Calculated properties

Within r2SCAN, a sheet of AlBN2 (remark: doubtful: the cell and its end members may not have kept one structure) is found to have a ΔE_mix vs. isostructural 2D BN and 2D AlN of 299.1 meV/atom. Within SevenNet-l3i5 (machine-learned potential), a 2D slab of AlB3N4 (remark: doubtful: the cell and its end members may not have kept one structure) is found to have a ΔE_mix vs. isostructural 2D BN and 2D AlN of 211.4 meV/atom. Within r2SCAN, a 2D slab of Al3BN4 (remark: doubtful: the cell and its end members may not have kept one structure) is found to have a ΔE_mix vs. isostructural 2D BN and 2D AlN of 202.8 meV/atom.